compound & space group & case & method & remark & directionally averaged hole effective mass (harmonic mean) [m₀] \\
\hline
MgZnO₂ & R3m, no. 160 & (0001) plane strained biaxially by -1.2% & DFT-LDA & doubtful & 0.767 \\